{"formula": "In3Sb2P", "sg": "I-4m2", "xc": "PET-OMat-S (machine-learned potential)", "Debye temperature from elastic wave velocities [K]": 213.9}
{"formula": "TiHfSrBaO6", "sg": "Pmmm", "xc": "SevenNet-0 (machine-learned potential)", "Debye temperature from elastic wave velocities [K]": 523.6}
{"formula": "Fe3Rh3SiGe2", "sg": "P-6", "xc": "SevenNet-l3i5 (machine-learned potential)", "Debye temperature from elastic wave velocities [K]": 306.2}
{"formula": "Nb6SiC2N3", "sg": "Amm2", "xc": "PET-MAD-S 1.6 (machine-learned potential)", "Debye temperature from elastic wave velocities [K]": 595.4}
{"formula": "AgCu3O2", "sg": "R-3m", "xc": "MACE-MPA-0 (machine-learned potential)", "Debye temperature from elastic wave velocities [K]": 125.5}
{"formula": "YLuN2", "sg": "P4/mmm", "xc": "DFT (PBE)", "Debye temperature from elastic wave velocities [K]": 531.8}
{"formula": "ZnHg2S3", "sg": "Imm2", "xc": "DFT (r2SCAN)", "Debye temperature from elastic wave velocities [K]": 202.7}
{"formula": "Sn2Si4C5Ge", "sg": "Cm", "xc": "PET-OMat-S (machine-learned potential)", "Debye temperature from elastic wave velocities [K]": 628.1}
{"formula": "ZrSrBaO4", "sg": "Cmcm", "xc": "rigid-ion Morse (force field)", "Debye temperature from elastic wave velocities [K]": 422.2}
{"formula": "AlInS3", "sg": "Cc", "xc": "PET-OMAD-S (machine-learned potential)", "Debye temperature from elastic wave velocities [K]": 259.8}
{"formula": "Mg2BeCd2Te5", "sg": "R3m", "xc": "DFT (PBE)", "Debye temperature from elastic wave velocities [K]": 180.3}
{"formula": "ordered SnTe0.25S0.75", "sg": "Pm-3m", "xc": "PET-OMat-S (machine-learned potential)", "Debye temperature from elastic wave velocities [K]": 226.5}